Calculated properties

With TM, we obtain for GeSi3W2 [#11] an electronic density of states near the Fermi level (within about 0.4 eV) of 0.146 states/eV per atom.